First-principles data

formula & space group & case & theory & remark & result \\
\hline
amorphous Al2O3 surface with an OH density of 7.2 nm⁻² & - & reaction O-H* + Ru(EtCp)2 → O-Ru(EtCp)* + EtCpH (Ru(EtCp)2 = bis(ethylcyclopentadienyl)ruthenium) at a full inhibitor layer of butylphosphonic acid (bound by BuPO3H2 + OH* → PC4H10O3* + H2O; 5.4 per nm²), less one molecule per cell,, 1.11 nm² cell, gas at 10 Pa & transition-state theory on ωB97M-V//r2SCAN+rVV10 & not checked against measurements; a structure isn't fully relaxed; from a constrained structure, not a true saddle; one patch of a glass that a learned potential made; the reference layer relaxed to a lower form; the slab has a lower form; with estimated vibrations & base-10 logarithm of the unimolecular rate constant from the adsorbed state in s⁻¹ at 250 °C -45.7 \\
a shorted capacitor of wurtzite AlN (0001) between RhAl(110) electrodes & - & 8 cation planes thick, CsCl-type RhAl strained to fit the film, abrupt single-domain model & PBEsol with a finer k-mesh on r2SCAN+rVV10 geometries & the same calculation in HSE06 missed its lab check; the electrode is strained by up to 6.4%; sensitive to the k-mesh & electron barrier Φ_e at the interface with negative bound polarization charge 2.64 eV; n-type Schottky barrier with polarisation pointing towards the interface 2.43 eV; depth of the valence-band maximum below the electrode Fermi level (P away from the interface) 1.57 eV; hole Schottky barrier height with polarization pointing toward the interface 1.79 eV \\
α-PbO2-type TiO2 with 1 Zn for Ti and 2 F for O in 8 formula units & - & lowest arrangement found, stress-free & DFT (LDA) & the same calculation in r2SCAN+rVV10 missed its lab check; these methods wrongly put other TiO2 phases below rutile; the α-PbO2-type cell's phonons weren't tested & relative energy (rutile = 0) 4.0 meV per formula unit \\
bond cleavage in adsorbed MoO(OH) yielding MoO2* + H* on the Mo/Si termination of tetragonal MoSi2(110) & - & - & r2SCAN+rVV10//rev-vdW-DF2 & this method puts whole depositions too far uphill & reaction energy at infinite separation of the adsorbed species -0.02 eV \\
amorphous In-Ga-Zn oxide (In:Ga:Zn = 10:1:1) & - & O atom (bonded to 2 In and 2 Ga; 3.54 Å from the defect) at interstitial H (charge -1; as a hydroxyl; nearest metals In at 2.6 Å, In at 2.7 Å, In at 2.7 Å, In at 2.8 Å and In at 2.9 Å) & DFT (r2SCAN) & not checked against measurements; a learned potential made the glass; it may ionize in a larger cell; metals trap two of the electrons, and in HSE06 such forms are almost never as stable as charge +1; without the cell's charged background, about 0.2 eV higher per unit of positive charge; with the core hole its sign may differ & O 1s binding energy shift in the initial-state approximation, relative to the O mean in the pristine film -0.27 eV; initial-state chemical shift of the O 1s XPS binding energy from the same atom's defect-free value 0.05 eV \\
bare WC(0001), ending in W & - & reaction Hf(NMe2)4 → Hf(NMe2)3* + NMe2* (Hf(NMe2)4 = tetrakis(dimethylamido)hafnium), 0.88 nm² cell & rev-vdW-DF2//r2SCAN+rVV10 & r2SCAN+rVV10 missed its lab check on barriers; crowded by its periodic images & reaction barrier from the adsorbed state 0.97 eV; transition-state energy relative to the separated reactants -2.62 eV \\
RuHF4 adsorbed on the Ru(0001) surface & - & - & rev-vdW-DF2 & - & net QTAIM charge on the adsorbate -1.29 e; work function change upon adsorption at one adsorbate per 1.02 nm² 1.08 eV; highest harmonic wavenumber of the adsorbate 1561 1/cm \\
MgAu2Ga & #194 & r2SCAN structure & r2SCAN with spin–orbit coupling + Boltzmann transport with a constant mean free path & not checked against measurements & transverse Lorentz-force magnetoresistance Δρ/ρ (mean over three axes, B × MFP = 100 T nm) 1.6 %; transverse Lorentz-force magnetoresistance Δρ/ρ (mean over three axes, B × MFP = 1000 T nm) 46 %; orbital Δρ_∥/ρ_0 averaged over three axes at Bℓ = 100 T·nm 0.48 %; orbital Δρ_∥/ρ_0 averaged over three axes at Bℓ = 1000 T·nm 10 % \\
threefold-coordinated Ga atom with one dangling bond and three N neighbours, near the interface between Al2O3 and Al0.25Ga0.75N(0001) & - & 0.9 Å into the Al0.25Ga0.75N from interface 1, the Ga face, (0001), of Al0.25Ga0.75N against Al2O3, total charge 0, reaction: Ga• + HF → Ga-F + H & DFT (r2SCAN) & one path at one site in one model; the released atom ends up bonded, not free; the reactants have a lower arrangement; not checked against measurements & E_a,fwd 0.76 eV; E_FS − E_IS 0.14 eV \\
the reaction Ti(CH3CH(CH3)O)3(NH)* → Ti(CH3CH(CH3)O)3N* + H* on N/Ti-terminated TiN(100) & - & - & harmonic transition-state theory on optB88-vdW//rev-vdW-DF2 & the same calculation in rev-vdW-DF2 missed its lab check on barriers & log10 of the forward rate constant in s⁻¹ at 200 °C -2.7; log10 of the forward rate constant in s⁻¹ at 300 °C 0.0; log10 of the forward rate constant in s⁻¹ at 400 °C 1.9; log10 k_b (s⁻¹ per site, unit coverages) at 300 °C 6.9 \\
oxidation by aqueous HO2⁻ of the Si–H bond in silicon modeled as a SiH2(SiH3)–H cluster & - & 3 further explicit waters, etchant at 1 mol/L, multistep oxidation & LC-ωPBE-D3(BJ)/SMD//B3LYP-D4 & this method missed its lab check & ΔG_RC relative to isolated reactants (T = 25 °C) 29.2 kJ/mol; ΔG‡(TS1) vs. separated reactants (Si–O formation, 25 °C) 34.4 kJ/mol; ΔG(separated reactants → intermediate adduct) at 25 °C 26.0 kJ/mol; relative Gibbs energy of TS2 at 25 °C (forming H-O, breaking Si-H and O-O, transferring H, separated reactants = 0) 106.0 kJ/mol; free energy of the product complex with respect to the isolated reactants at 25 °C -415.6 kJ/mol \\
the gas-phase reaction Cu(acac)(SMe2) → Cu(acac) + Me2S & - & acac: acetylacetonato & a collision-limit estimate on ωB97M(2)//PBE0-D3(BJ) & not checked against measurements & upper limit of log10 k∞ (k∞ in s⁻¹) at 200 °C 2.7; upper limit of log10 k∞ (k∞ in s⁻¹) at 300 °C 5.3; upper limit of log10 k∞ (k∞ in s⁻¹) at 400 °C 7.2 \\
amorphous SiO2 with 4.1 OH per nm² & - & etch step (*O)3Si(OH) + HF(g) → (*O)3SiF + H2O(g) (HF replacing OH, with a neighbouring group of the surface as the proton's relay), at a site where one Si atom starts bonded to O at 1.59, O at 1.61, O at 1.64, O at 1.65 Å, 1.45 nm² cell & transition-state theory on r2SCAN+rVV10 & this method missed its lab check on barriers; one patch of a glass that a learned potential made; one site of one small amorphous model; the surface is metastable, as it has a lower form & log10 of the rate per vacant site in s⁻¹ for barrier crossing from the gas phase, 1 Torr and 250 °C 2.7; log10 of the rate per vacant site in s⁻¹ for barrier crossing from the gas phase, 1 Torr and 600 °C 2.4; log10 of the kinetic constant in s⁻¹ for the adsorbed molecule passing over the barrier at 25 °C 0.7; log10 of the kinetic constant in s⁻¹ for the adsorbed molecule passing over the barrier at 250 °C 5.3; log10 of the kinetic constant in s⁻¹ for the adsorbed molecule passing over the barrier at 600 °C 7.7 \\
an adlayer of CO on Si-terminated Mo5Si3(110) & - & 1.01 nm² cell & rev-vdW-DF2 & - & Φ at 11.9 adsorbates per nm² 6.30 eV; mean Bader charge per adsorbate at 11.9 per nm² -0.50 e \\
electron-impact ion-pair formation from gas-phase InH(NH2)2 yielding InH(NH2)⁺ and NH2⁻ & - & - & CCSD(T)//ωB97X-D3(BJ) & not checked against measurements; a structure keeps a stray imaginary mode & reaction threshold energy from thermochemistry at 0 K 9.14 eV \\
(0001) surface of GaN with three quarters of the outermost gallium atoms bonded to NH2 and the remainder to NH3 & - & band of the N-H stretch of hydrogen-bonded NH3 bonded to Ga (the 3rd highest in wavenumber of 3 such; 3 modes per cell), 1.0 nm² cell & r2SCAN+rVV10 & not checked against measurements; the slab has an unscreened polarization field & IR intensity per cell with the field normal to the surface 1.6 km/mol \\